First-principles data

β-phase Si₃N₄(10-10) with 4.5 NH₂ and 4.5 NH per nm² and 1.5 HCl per nm² adsorbed on it, removal of one surface atom as NH3(g), surface area of 1.32 nm² per cell
functional: HSE06//r2SCAN+rVV10
remark: not checked against measurements; an upper bound
E_removal (easiest site found, any ligands from the surface): 0.68 eV

HF-treated TiO₂ anatase (001) (bare before treatment, 5.5 HF/nm² adsorbed), removal of one surface atom as H2O(g), surface area of 1.28 nm² per cell
functional: rev-vdW-DF2//r2SCAN+rVV10
remark: not checked against measurements; a rebuilt layer, which a real surface needn't reach; an upper bound; the starting surface has a lower form
E_removal (easiest site found, any ligands from the surface): 0.98 eV

F-covered α-quartz SiO₂(0001) (9.7 F nm⁻²) with 5.6 HF nm⁻² adsorbed, removal of one surface atom as H2O(g), surface area of 1.44 nm² per cell
functional: r2SCAN+rVV10
remark: not checked against measurements; a rebuilt layer, which a real surface needn't reach; an upper bound
E_removal (easiest site found, any ligands from the surface): 1.04 eV

bare Au(100) following hydrogen adsorption, 8.9 × 10¹⁴ cm⁻² H added, removal of one surface atom as Au(g), surface area of 1.34 nm² per cell
functional: RPBE//r2SCAN+rVV10
remark: not checked against measurements; an upper bound
E_removal (easiest site found, any ligands from the surface): 2.68 eV

bare Ir(100) following bromine adsorption, 6.8 × 10¹⁴ cm⁻² Br added, removal of one surface atom as Ir(g), surface area of 1.18 nm² per cell
functional: rev-vdW-DF2//r2SCAN+rVV10
remark: not checked against measurements; an upper bound
E_removal (easiest site found, any ligands from the surface): 8.09 eV

4H-SiC(000-1), with one H on each top C atom, after adsorbing 6.1 HF per nm², removal of one surface atom as SiF4(g), 0.98 nm² cell
functional: r2SCAN+rVV10
remark: not checked against measurements; a rebuilt layer, which a real surface needn't reach; an upper bound; on the hexagonally stacked one of this polytype's two terraces
E_removal (easiest site found, any ligands from the surface): 3.11 eV

bare Rh(111) following oxygen adsorption, 5.4 × 10¹⁴ cm⁻² O added, removal of one surface atom as Rh(g), surface area of 0.75 nm² per cell
functional: RPBE//r2SCAN+rVV10
remark: not checked against measurements; an upper bound; r2SCAN+rVV10's magnetism here may be an artefact
E_removal (easiest site found, any ligands from the surface): 5.83 eV

initially bare (1-102) surface of α-Al₂O₃ after O → 2 Cl exchange at 1.6 O sites per nm², removal of one surface atom as AlCl3(g), surface area of 1.22 nm² per cell
functional: RPBE//r2SCAN+rVV10
remark: not checked against measurements; a rebuilt layer, which a real surface needn't reach; an upper bound
E_removal (easiest site found, any ligands from the surface): 2.52 eV